Computed values

HfF4 (-111) surface, top Hf atom (originally bonded to 6 F) carrying 4 C2H5 (the surface has 4 F fewer), A = 1.78 nm² per surface cell by r²SCAN+rVV10 → Bader charge of the Hf atom 2.37 e, total Bader charge of the ligands -1.95 e, outward displacement of the Hf atom 0.45 Å, length of the Hf atom's shortest bond to the surface 2.28 Å, number of the Hf atom's remaining bonds to the surface 3